1. Sn₃RhNi₂Sc₃ (space group P6̄2m, hexagonal): DFT (r2SCAN) reflectivity for light of wavelength 450 nm 46 %, reflectivity for light of wavelength 550 nm 53 %, reflectivity for light of wavelength 633 nm 51 %, reflectivity for light of wavelength 650 nm 51 %
2. Sc2InS4 (space group Fd-3m): DFT (r2SCAN) reflectivity for light of wavelength 450 nm 22 %, reflectivity for light of wavelength 550 nm 14 %, reflectivity for light of wavelength 633 nm 14 %, reflectivity for light of wavelength 650 nm 15 %
3. TlHg₆Na (space group P4/mmm, tetragonal): DFT (r2SCAN) reflectivity for light of wavelength 450 nm 64 %, reflectivity for light of wavelength 550 nm 51 %, reflectivity for light of wavelength 633 nm 46 %, reflectivity for light of wavelength 650 nm 46 %
4. V₃P (space group I4̄, tetragonal): DFT (r2SCAN) reflectivity for light of wavelength 450 nm 56 %, reflectivity for light of wavelength 550 nm 59 %, reflectivity for light of wavelength 633 nm 60 %, reflectivity for light of wavelength 650 nm 60 %
5. Co₃TiH (space group Pm3̄m, cubic): DFT (r2SCAN) reflectivity for light of wavelength 450 nm 64 %, reflectivity for light of wavelength 550 nm 69 %, reflectivity for light of wavelength 633 nm 65 %, reflectivity for light of wavelength 650 nm 65 %
6. CuSc₄C₂Sb (space group P6̄m2, hexagonal): DFT (r2SCAN) reflectivity for light of wavelength 450 nm 50 %, reflectivity for light of wavelength 550 nm 49 %, reflectivity for light of wavelength 633 nm 48 %, reflectivity for light of wavelength 650 nm 47 %
7. Ti₄LaN₆ (space group Cmcm, orthorhombic): DFT (r2SCAN) reflectivity for light of wavelength 450 nm 41 %, reflectivity for light of wavelength 550 nm 36 %, reflectivity for light of wavelength 633 nm 31 %, reflectivity for light of wavelength 650 nm 30 %
8. GaAu₆Y (space group C2/m, monoclinic): DFT (r2SCAN) reflectivity for light of wavelength 450 nm 57 %, reflectivity for light of wavelength 550 nm 65 %, reflectivity for light of wavelength 633 nm 70 %, reflectivity for light of wavelength 650 nm 70 %